Simulation summary

all-amorphous Al2O3-on-In3GaZn2O8 stack, model's 9 O atoms bonded to two In and one Zn in the amorphous In3GaZn2O8 in a stack / PBEsol on HSE06 geometries (remark: atoms' shifts narrowly missed their lab check; one small model of the interface) / mean initial-state O 1s binding-energy shift (relative to the mean line inside the amorphous In3GaZn2O8) -0.45 eV / lowest initial-state O 1s binding-energy shift (relative to the mean line inside the amorphous In3GaZn2O8) -1.11 eV / highest initial-state O 1s binding-energy shift (relative to the mean line inside the amorphous In3GaZn2O8) -0.09 eV
amorphous In-Ga oxide (In:Ga = 3:1), 19 non-hydroxyl O atoms (those within 4 Å of the defect) at an O vacancy holding two H (charge +2; as one H on metal and a hydroxyl; the missing O was bonded to 1 In and 2 Ga; nearest metals In at 1.8 Å, Ga at 1.8 Å, Ga at 2.7 Å, Ga at 2.9 Å and Ga at 3.5 Å) / r2SCAN (remark: not checked against measurements; a learned potential made the glass; without the cell's charged background, about 0.2 eV higher per unit of positive charge) / mean initial-state O 1s binding-energy shift (relative to the same atoms without the defect) 0.08 eV